First-principles data

| Compound | Space group | Case | Theory | Result |
|---|---|---|---|---|
| La4Sn2I3 | P-3m1 | - | r2SCAN with the coupling to phonons | Sommerfeld constant γ from r2SCAN 10.66 mJ/(mol K²) |
| Rh13Pt3 | Amm2 | wavelength: 532, thickness: 10 | PBEsol, for the best-conducting or the mean polarisation | lowest plasmon energy for the most conductive or the average polarisation 8.50 eV |